r2SCAN molecular dynamics run on MgO(100) with 2 Cl substituted for each O at 0.7 per nm², from the bare surface, recoil ejection of MgCl from the surface, single trajectory, E_recoil = 15.18 eV, MgCl with its bridging ligands kicked collectively along the outward normal, 4 Mg–O + 3 Cl–Mg bonds to the surface, Mg depth 2.45 Å below the top atom, cell area 1.41 nm², 0 K finished: kinetic energy of the MgCl along the normal (at 7.74 fs) = 14.31 eV, kinetic energy of the MgCl along the normal (at 15.67 fs) = 12.47 eV, kinetic energy of the MgCl along the normal (at 23.95 fs) = 10.35 eV, kinetic energy of the MgCl along the normal (at 32.64 fs) = 8.36 eV, kinetic energy of the MgCl along the normal (at 43.32 fs) = 6.37 eV, kinetic energy of the MgCl along the normal (at 54.63 fs) = 4.74 eV